{"compound": "wurtzite GaN", "space_group": "P63mc", "system": "N on Ga's site, charge +2, Cs symmetry, local vibrational mode: the 3rd highest of 7", "method": "RPBE at r2SCAN's lattice", "harmonic vibrational wavenumber [cm^-1]": 769}
{"compound": "orthorhombic NbPtSi", "space_group": "No. 62", "system": "r2SCAN structure, axes b < a < c", "method": "r2SCAN + Boltzmann transport with a constant mean free path", "remark": "not checked against measurements", "transverse ordinary magnetoresistance Δρ/ρ_0 (three-axis mean, B × mean free path = 100 T·nm) [%]": 2.7, "transverse ordinary magnetoresistance Δρ/ρ_0 (three-axis mean, B × mean free path = 1000 T·nm) [%]": 75, "longitudinal orbital magnetoresistance Δρ/ρ at Bℓ = 100 T nm, averaged over three axes [%]": 1.8, "longitudinal orbital magnetoresistance Δρ/ρ at Bℓ = 1000 T nm, averaged over three axes [%]": 34}